HSE06 on r2SCAN geometries run on low-density amorphous structure of InGaZnO4 at 4.75 grams per cubic centimetre, O atom (bonded to 2 In and 2 Zn; 3.77 Å from the defect) at an O vacancy holding one H (charge +1; as H on metal; the missing O was bonded to 2 In, 1 Ga and 1 Zn; nearest metals Zn at 2.1 Å, Ga at 2.2 Å, In at 2.6 Å, In at 2.7 Å and Ga at 3.3 Å) (remark: such values missed their lab check; a learned potential made the glass) finished: ¹⁷O NMR quadrupolar coupling parameter C_Q = 2.98 MHz